{"formula": "BaAg3Au2", "sg": "P6/mmm", "xc": "r2SCAN", "net magnetic moment [μB/atom]": 0.00}
{"formula": "hexagonal Zr3Rh2IrIn3", "sg": "P-6", "xc": "LDA", "net magnetic moment [μB/atom]": 0.00}
{"formula": "zincblende yttrium(III) nitride", "xc": "HSE06", "net magnetic moment [μB/atom]": 0.00}
{"formula": "trigonal HfNb5", "sg": "P-3m1", "xc": "r2SCAN+rVV10", "net magnetic moment [μB/atom]": 0.00}
{"formula": "tetragonal La2ThO4Te", "sg": "P4/mmm", "xc": "r2SCAN+rVV10", "net magnetic moment [μB/atom]": 0.00}
{"formula": "orthorhombic CaNbO3", "sg": "Pnma", "xc": "r2SCAN+rVV10", "net magnetic moment [μB/atom]": 0.00}
{"formula": "tetragonal Zr4Si7", "sg": "P-4m2", "xc": "r2SCAN", "net magnetic moment [μB/atom]": 0.00}
{"formula": "tetragonal Sm2O2Te", "sg": "I4/mmm", "xc": "r2SCAN+rVV10", "remark": "4f moments left out", "net magnetic moment [μB/atom]": 0.00}